First-principles data

Q: What does PBEsol on HSE06 geometries give for an O vacancy (charge +2; 5.9 Å into the monoclinic HfO2 from the interface; nearest its centre are O at 2.1 Å, Hf at 2.3 Å and Hf at 2.3 Å) in a stack of HfO2 (monoclinic, (001) orientation) on SiO2 (amorphous) (remark: atoms' shifts narrowly missed their lab check; one small model of the interface)?
A: The change in initial-state O 1s binding energy caused by the defect at one atom 2.6 Å from its centre is 0.44 eV, the change in initial-state O 1s binding energy caused by the defect at one atom 2.7 Å from its centre is 0.51 eV, the change in initial-state O 1s binding energy caused by the defect at one atom 2.8 Å from its centre is 0.48 eV, the defect-induced O 1s XPS binding energy shift in the initial-state approximation, averaged over 2 atoms located 2.9 Å from the center of the defect is 0.42 eV, the change in initial-state O 1s binding energy caused by the defect at one atom 3.0 Å from its centre is 0.41 eV and the change in initial-state O 1s binding energy caused by the defect at one atom 3.4 Å from its centre is 0.33 eV.